Computed values

Q: What does PET-MAD-S 1.6 (machine-learned potential) give for neutral interstitial Sn (Sn$_{i}$) in Sr$_5$Pd$_2$Sn (Fmmm, No. 69) (32-atom cell, from the pure elements) (remark: doubtful: a label or description may not fit the structure that was computed)?
A: The ΔE$_f$ is -0.41 eV.

Task: estimate the PBEsol result for a neutral vacant N site (Vac$_{N}$) (site 2 of 6) in ScAl$_5$N$_6$ (P3m1, No. 156) (48-atom cell, from the pure elements).
Answer: ΔE$_f$ 4.14 eV